Computed values

With HSE, we obtain for La3CuGeSe7 [No. 173] a computed Eg^dir of 2.24 eV and a computed band gap with SOC of 2.06 eV. Experimentally, it has a band gap of 2.0 eV (hexagonal, approximate value). Calculations on La3In5O12 [Ia-3d] with HSE06+D3 yield a computed Eg^dir of 3.81 eV, a computed band gap with SOC of 3.80 eV, a calculated density of 6.78 g/cc and an energy relative to competing phases of 52 meV/atom. Calculations on Sr2Bi2Se5 [No. 164] with HSE yield a computed Eg^dir of 1.14 eV and a computed band gap with SOC of 0.44 eV. With HSE, we obtain for Ba3Ga4O9 [No. 2] a computed Eg^dir of 4.74 eV.